Computed values

Q: What does r²SCAN+rVV10 give for a Cl atom (in AlCl2; bonded to Al, and to W of the surface) of the adsorbed product of the step AlCl3 → AlCl2* + Cl* on W(110) (clean surface) (coverage 0.88 × 10¹⁴ cm⁻²) (remark: the product may have lower forms)?
A: The Cl-Al bond distance is 2.31 Å, the Cl–W bond length to the surface is 2.55 Å and the height relative to the topmost heavy atom of the surface before adsorption is 2.7 Å.

Task: estimate the optB86b-vdW on r²SCAN geometries result for a vanadium dopant on a molybdenum site in trimolybdenum silicide [Pm-3n] (chemical-potential range limited by precipitation of the pure elements or by vacancies forming spontaneously, without other compounds as competing phases) (remark: not checked against measurements).
Answer: V impurity formation energy in the Mo-rich limit, referenced to bulk V -0.53 eV and V impurity formation energy in the Si-rich limit, referenced to bulk V -0.93 eV

Task: estimate the r²SCAN+rVV10//rev-vdW-DF2 result for CH3CHOH adsorbed on Ru(0001) precovered with 1.3 dmbd per nm² (1.59 nm² cell, dmbd: 2,3-dimethylbutadiene) (remark: the same calculation in rev-vdW-DF2 missed its lab check on clean surfaces; the clean surface's cell may differ in width).
Answer: change in adsorbate binding energy from the clean surface (positive = weakened, negative = strengthened) 0.14 eV

Q: What does r²SCAN with half a core hole give for an O atom (neighbours Ga at 1.76 Å (which has 4 O), Ga at 1.78 Å (4 O)) in amorphous-phase Ga2O3 (sample 5, generated by quenching, no defect introduced, smeared by 1 eV, energy axis anchored to the peak position measured for ZnO) (remark: such values missed their lab check; a learned potential made the glass)?
A: The O K-edge absorption onset at a cross section of 0.25 Mb is 532.03 eV, the O K-edge absorption centroid position in the 528–548 eV window is 538.85 eV, the E_peak (O K-edge XAS, peak 1 of 2) is 535.6 eV and the position of the 2nd of 2 oxygen K-edge absorption peaks is 541.6 eV.

Q: What does r2SCAN meta-GGA give for wz-Zn0.67Mg0.33O with Sc and compensating vacancies on 12.5% and 6.25% of the cation lattice sites, respectively (cell and ions relaxed to zero stress, single Zn23Mg16Sc6O48 SQS cell) (remark: not checked against measurements; functionals disagree widely)?
A: The k_t² is 32.0 %.

Q: What does PBEsol on rescaled r²SCAN geometries give for a free-standing 1.09 nm thick (112) film of NbP [I41md] (10 atomic layers, unlike faces with the top one Nb-terminated, with 3.4 N atoms/nm² adsorbed in an ordered layer on the top face) (remark: functionals differ widely on its moments)?
A: The highest atom-resolved magnetic moment is 0.00 μB.

Q: What does HSE06 ΔSCF on r²SCAN geometries give for a germanium dopant on a lanthanum site neighboring an yttrium dopant on a lanthanum site in hexagonal lanthanum(III) oxide (charge -3, atom: Y with 7 O at 2.16 to 3.07 Å, part of the defect) (remark: such values missed their lab check, which had only other elements)?
A: The Y 3d BE shift referenced to the yttrium-on-lanthanum defect with charge 0 is -0.78 eV.

Task: estimate the HSE06 hybrid DFT result for a rhenium dopant on a silicon site in zincblende Si0.5Ge0.5 (an ordered alloy, charge 0, spin 1/2, about D2d symmetry, nucleus: Si with 4 Ge at 2.40 Å, 7.85 Å from the atom with the most spin, mean of 4 alike) (remark: the isotropic part lacks core polarization).
Answer: eigenvalue of A(²⁹Si) closest to zero 1.29 MHz, ²⁹Si principal hyperfine coupling constant (intermediate in magnitude) 1.31 MHz and ²⁹Si principal hyperfine coupling constant of largest magnitude 1.83 MHz